First-principles data

Ba2Lu2O5 [Ima2, orthorhombic] | hybrid DFT (HSE06) | theoretical smallest direct band-gap energy E_g,dir: 3.80 eV | theoretical band gap in the presence of spin-orbit coupling: 3.75 eV | theoretical lowest direct energy gap with spin–orbit effects: 3.75 eV
RbNa2Pu2O7 [Cmcm, orthorhombic] | hybrid DFT (HSE06) | theoretical smallest direct band-gap energy E_g,dir: 2.23 eV
SrBi6V4O20 [P-1, triclinic] | hybrid DFT (HSE06) | theoretical smallest direct band-gap energy E_g,dir: 4.14 eV | theoretical band gap in the presence of spin-orbit coupling: 3.80 eV | theoretical lowest direct energy gap with spin–orbit effects: 3.84 eV
SrPr2Se4 [I-42d, tetragonal] | hybrid DFT (HSE06) (remark: 4f levels left out) | theoretical smallest direct band-gap energy E_g,dir: 2.51 eV
ZnSnF6 [P-31c, trigonal] | hybrid DFT (HSE06) | theoretical smallest direct band-gap energy E_g,dir: 6.35 eV | theoretical band gap in the presence of spin-orbit coupling: 6.35 eV | theoretical lowest direct energy gap with spin–orbit effects: 6.35 eV
Ba3In(BO3)3 [R-3, rhombohedral] | GW (G0W0@r²SCAN) | theoretical smallest direct band-gap energy E_g,dir: 6.57 eV | quasiparticle weight at the valence band maximum: 0.78 | renormalisation factor Z at the conduction-band minimum: 0.85 | theoretical band gap in the presence of spin-orbit coupling: 6.39 eV | theoretical lowest direct energy gap with spin–orbit effects: 6.57 eV
NaUI4Br2 [C2, monoclinic] | hybrid DFT (HSE06) | theoretical smallest direct band-gap energy E_g,dir: 1.99 eV
Ag3ClF2 [Pmmn, orthorhombic] | DFT (r2SCAN) | theoretical smallest direct band-gap energy E_g,dir: 0.82 eV
TlAg(SO4)2 [C2/m, monoclinic] | DFT (r2SCAN) | theoretical smallest direct band-gap energy E_g,dir: 1.40 eV | theoretical band gap in the presence of spin-orbit coupling: 1.19 eV
PtP2O6F2 [P-3, trigonal] | hybrid DFT (HSE06) | theoretical smallest direct band-gap energy E_g,dir: 4.47 eV | theoretical band gap in the presence of spin-orbit coupling: 4.41 eV | theoretical lowest direct energy gap with spin–orbit effects: 4.45 eV
PbVTeO6 [P-31c, trigonal] | hybrid DFT (HSE06) | theoretical smallest direct band-gap energy E_g,dir: 2.85 eV | theoretical band gap in the presence of spin-orbit coupling: 2.84 eV
Cs2S2O6 [P6_3mc, hexagonal] | hybrid DFT (HSE06) | theoretical smallest direct band-gap energy E_g,dir: 6.95 eV | theoretical band gap in the presence of spin-orbit coupling: 6.95 eV
TaTe2 [C2/m, monoclinic] | hybrid DFT (HSE06) | theoretical smallest direct band-gap energy E_g,dir: 0.70 eV | theoretical band gap in the presence of spin-orbit coupling: 0.12 eV | theoretical lowest direct energy gap with spin–orbit effects: 0.54 eV
Ge2O3 [R-3] | hybrid DFT (HSE06) | theoretical smallest direct band-gap energy E_g,dir: 4.61 eV | theoretical band gap in the presence of spin-orbit coupling: 3.88 eV
C22H16Ag4N14O12 [P-1, triclinic] | hybrid DFT (HSE06) | theoretical smallest direct band-gap energy E_g,dir: 3.78 eV | theoretical band gap in the presence of spin-orbit coupling: 3.76 eV
ordered Ba1.5Sr0.5GeO4 [P-3m1, trigonal] | hybrid DFT (HSE06) | theoretical smallest direct band-gap energy E_g,dir: 5.82 eV | theoretical band gap in the presence of spin-orbit coupling: 5.80 eV
AgCu2VSe4 [P-42m, tetragonal] | hybrid DFT (HSE06) | theoretical smallest direct band-gap energy E_g,dir: 1.94 eV | theoretical band gap in the presence of spin-orbit coupling: 1.60 eV
Cs2CuCrS4 [C2/c, monoclinic] | hybrid DFT (HSE06) | theoretical smallest direct band-gap energy E_g,dir: 1.44 eV
ZnSnAsP [Cc] | hybrid DFT (HSE06) | theoretical smallest direct band-gap energy E_g,dir: 1.14 eV | theoretical band gap in the presence of spin-orbit coupling: 1.09 eV | theoretical lowest direct energy gap with spin–orbit effects: 1.09 eV
FrInH4 [I4_1/amd, tetragonal] | hybrid DFT (HSE06) | theoretical smallest direct band-gap energy E_g,dir: 5.30 eV | theoretical band gap in the presence of spin-orbit coupling: 5.05 eV | theoretical lowest direct energy gap with spin–orbit effects: 5.22 eV
RbK3Sb2O5 [Cm, monoclinic] | hybrid DFT (HSE06) | theoretical smallest direct band-gap energy E_g,dir: 4.27 eV | theoretical band gap in the presence of spin-orbit coupling: 4.13 eV | theoretical lowest direct energy gap with spin–orbit effects: 4.25 eV
Mg3In2Cl8 [C2/m, monoclinic] | hybrid DFT (HSE06) | theoretical smallest direct band-gap energy E_g,dir: 4.56 eV | theoretical band gap in the presence of spin-orbit coupling: 4.33 eV
Ra2CuO3 [Immm, orthorhombic] | r²SCAN+U | theoretical smallest direct band-gap energy E_g,dir: 1.42 eV | theoretical band gap in the presence of spin-orbit coupling: 1.27 eV
C14H38N8NiO12 [P-1] | hybrid DFT (HSE06) | theoretical smallest direct band-gap energy E_g,dir: 2.99 eV
LiTiNiAl [F-43m] | hybrid DFT (HSE06) | theoretical smallest direct band-gap energy E_g,dir: 1.53 eV | theoretical band gap in the presence of spin-orbit coupling: 1.09 eV
BaMnF5 [P2_12_12_1, orthorhombic] | hybrid DFT (HSE06) | theoretical smallest direct band-gap energy E_g,dir: 3.74 eV
Rb3NaCe3S8 [R-3m, rhombohedral] | hybrid DFT (HSE06) | theoretical smallest direct band-gap energy E_g,dir: 2.05 eV | theoretical band gap in the presence of spin-orbit coupling: 1.88 eV | theoretical lowest direct energy gap with spin–orbit effects: 1.94 eV
Ba2Ca2Cu3HgO8 [P4/mmm] | r²SCAN+U | theoretical smallest direct band-gap energy E_g,dir: 1.51 eV | theoretical band gap in the presence of spin-orbit coupling: 0.75 eV
Hg3O(AsO4) [P2_1/c, monoclinic] | hybrid DFT (HSE06) | theoretical smallest direct band-gap energy E_g,dir: 2.69 eV | theoretical band gap in the presence of spin-orbit coupling: 2.63 eV | theoretical lowest direct energy gap with spin–orbit effects: 2.69 eV
NiMn2(PO4)3 [C2, monoclinic] | hybrid DFT (HSE06) | theoretical smallest direct band-gap energy E_g,dir: 2.30 eV
NaCeP2S6 [P-1, triclinic] | hybrid DFT (HSE06) | theoretical smallest direct band-gap energy E_g,dir: 3.60 eV
La2TaON3 [Immm] | hybrid DFT (HSE06) | theoretical smallest direct band-gap energy E_g,dir: 1.26 eV | theoretical band gap in the presence of spin-orbit coupling: 1.21 eV | theoretical lowest direct energy gap with spin–orbit effects: 1.21 eV